According to DFT-r2SCAN, NaMnW2O8 [P-1] has a formation enthalpy of -2.29 eV/atom.